DFT-PBEsol run on Cd3S2Se (#8), -1.5% (100) biaxial strain finished: longest center-to-vertex distance in the Cd coordination polyhedron = 2.622 Å, (100) out-of-plane strain = 1.844 %